amorphous 60.3SnO₂·25.4ZnO·5.8In₂O₃·8.5HfO₂ / r2SCAN with HSE06's shift (remark: a learned potential made the glass) / n(633 nm): 2.061
amorphous 38.6SnO₂·17In₂O₃·29.2GeO₂·15.2SiO₂ / r2SCAN with HSE06's shift (remark: a learned potential made the glass) / n(633 nm): 1.919
amorphous Sn48In30Ga22 oxide / r2SCAN with HSE06's shift (remark: a learned potential made the glass) / n(633 nm): 2.056
amorphous In65Zn20Sn15 oxide / r2SCAN with HSE06's shift (remark: a learned potential made the glass) / n(633 nm): 2.123
amorphous In67Si21Zn12 oxide / r2SCAN with HSE06's shift (remark: a learned potential made the glass) / n(633 nm): 1.965
a-Si₂₀C₃₀N₁₀H₄₀ (at.%, ρ = 2.137 g/cm³) / r2SCAN with HSE06's shift (remark: a learned potential made the glass; this method failed a lab check: refractive index) / n(633 nm): 2.161
a-Si₃₆C₅₄H₁₀ (ρ = 2.649 g/cm³) / r2SCAN with HSE06's shift (remark: a learned potential made the glass; this method failed a lab check: refractive index) / n(633 nm): 2.591
a-Si₅₉C₂₁N₂₀ (ρ = 2.661 g/cm³) / r2SCAN with HSE06's shift (remark: a learned potential made the glass; this method failed a lab check: refractive index) / n(633 nm): 3.236
amorphous 79.3ZnO·11.5In₂O₃·3.4Ga₂O₃·5.7SiO₂ / r2SCAN with HSE06's shift (remark: a learned potential made the glass) / n(633 nm): 2.043
a-Si₈₄C₁₆ (ρ = 2.512 g/cm³) / r2SCAN with HSE06's shift (remark: a learned potential made the glass; this method failed a lab check: refractive index) / n(633 nm): 4.104
amorphous 38.8In₂O₃·45SiO₂·16.3Ga₂O₃ / r2SCAN with HSE06's shift (remark: a learned potential made the glass) / n(633 nm): 1.844
amorphous Sn49Zn26In25 oxide / r2SCAN with HSE06's shift (remark: a learned potential made the glass) / n(633 nm): 2.093
a-B₅₅N₂₃H₂₂ (ρ = 2.413 g/cm³) / r2SCAN with HSE06's shift (remark: a learned potential made the glass; this method failed a lab check: refractive index) / n(633 nm): 2.658
amorphous 43.5SnO₂·38.8ZnO·17.6Ga₂O₃ / r2SCAN with HSE06's shift (remark: a learned potential made the glass) / n(633 nm): 2.018
amorphous 60.4SnO₂·16.4In₂O₃·9.4Ga₂O₃·13.8ZnO / r2SCAN with HSE06's shift (remark: a learned potential made the glass) / n(633 nm): 2.050
amorphous 67.4ZnO·21.8MgO·3.6Ga₂O₃·7.3WO₃ / r2SCAN with HSE06's shift (remark: a learned potential made the glass) / n(633 nm): 1.968